Simulation summary

## η-Sn₄Au (space group Ccce)
GGA-PBEsol results
formation enthalpy: -0.13 eV atom⁻¹
experiment: Sn4Au (phase not stated): formation enthalpy -9.25 kcal/mol (298.15 K)

## Hf3MoS8 (space group P-3m1)
rVV10 results
formation enthalpy: -1.40 eV atom⁻¹